Calculated properties

With PBEsol, we obtain for orthorhombic ordered Rb0.5K0.5AuSe0.5S0.5 (space group Amm2, #38) a highest Γ-point phonon frequency of the simulation cell of 330.1 cm^-1 and a mixing energy relative to RbKAu2S2 and RbKAu2Se2 in the Amm2 structure of 4.796 meV/atom. With HSE06+D3, we obtain for triclinic Hf3Se3S2Te (space group P1, #1) a highest Γ-point phonon frequency of the simulation cell of 308.6 cm^-1 and a mixing energy relative to Hf3Se5Te and Hf3S5Te in the R3 structure of 0.100 meV/atom. With r2SCAN, we obtain for monoclinic K3Rh3Te5Se (space group Cm, #8) a highest Γ-point phonon frequency of the simulation cell of 201.7 cm^-1 and a mixing energy relative to KRhSe2 and KRhTe2 in the R-3m structure of 10.51 meV/atom. With PBEsol, we obtain for cubic ordered Al0.75In0.25N (space group P-43m, #215) a highest Γ-point phonon frequency of the simulation cell of 675.2 cm^-1 and a mixing energy relative to AlN and InN in the F-43m structure of 48.44 meV/atom. With r2SCAN, we obtain for Y2ScCu2AgO6 (space group C2) a highest Γ-point phonon frequency of the simulation cell of 661.5 cm^-1 and a mixing energy relative to Y2ScCu3O6 and Y2ScAg3O6 in the C2/m structure of 14.71 meV/atom. With r2SCAN, we obtain for orthorhombic ordered Hf0.5Ti2.5In (space group Cmmm, #65) a highest Γ-point phonon frequency of the simulation cell of 258.1 cm^-1 and a mixing energy relative to Ti3In and Hf3In in the I4/mmm structure of 26.83 meV/atom. Calculations on LiHIBr (space group Cm) with r2SCAN yield a highest Γ-point phonon frequency of the simulation cell of 2099 cm^-1. With r2SCAN, we obtain for monoclinic Rb2Na4Ag2S3O (space group Pm, #6) a highest Γ-point phonon frequency of the simulation cell of 554.6 cm^-1. Calculations on tetragonal ordered Al0.5In0.5O (space group I4mm, #107) with PBEsol+D3(BJ)-ATM yield a highest Γ-point phonon frequency of the simulation cell of 705.6 cm^-1 and a mixing energy relative to InO and AlO in the I4/mmm structure of -42.76 meV/atom. With HSE06, we obtain for MgCdHgSeTe2 (space group P1) a highest Γ-point phonon frequency of the simulation cell of 263.9 cm^-1 and a mixing energy relative to Cd2HgSeTe2 and Mg2HgSeTe2 in the Cm structure of -5.879 meV/atom. Calculations on monoclinic Au2H2SeS (space group Cm, #8) with r2SCAN+D3(BJ) (remark: doubtful: it relaxed to a cell whose proportions differ from the given one's by over 8%) yield a highest Γ-point phonon frequency of the simulation cell of 2522 cm^-1 and a mixing energy relative to AuHS and AuHSe in the Aem2 structure of 4.108 meV/atom. Calculations on tetragonal ordered Rb0.5K0.5AuC2 (space group P-4m2, #115) with r2SCAN yield a highest Γ-point phonon frequency of the simulation cell of 2041 cm^-1 and a mixing energy relative to KAuC2 and RbAuC2 in the P42/mmc structure of -1.381 meV/atom. With PET-MAD-S 1.6 (machine-learned potential), we obtain for orthorhombic ordered BaLaCuS2Te0.5Se0.5 (space group Amm2, #38) a highest Γ-point phonon frequency of the simulation cell of 274.2 cm^-1. With PBEsol, we obtain for CdHg3Sn4Se4 (space group P3m1) (remark: doubtful: differences from other cells or methods may come from unequal k-meshes, smearings or other settings) a highest Γ-point phonon frequency of the simulation cell of 153.7 cm^-1. With MACE-MPA-0 (machine-learned potential), we obtain for rhombohedral ordered LaIn0.5Ga0.5O3 (space group R-3, #148) a highest Γ-point phonon frequency of the simulation cell of 629.3 cm^-1. With HSE06, we obtain for monoclinic ordered Ba1.5Sr0.5CdSb2 (space group Cm, #8) a highest Γ-point phonon frequency of the simulation cell of 142.0 cm^-1 and a mixing energy relative to Ba2CdSb2 and Sr2CdSb2 in the Cmc21 structure of -8.724 meV/atom.